According to HSE06 hybrid DFT, Mg on Hf's site next to Ta on Hf's site in HfO2 [Pca21] (in its lowest form at each charge) (remark: not checked against measurements) has a V_rel (q = -2, E_F = VBM) of 1.4 Å^3 and a relaxation volume in charge state -2 with the Fermi level at the conduction band minimum of -1.4 Å^3.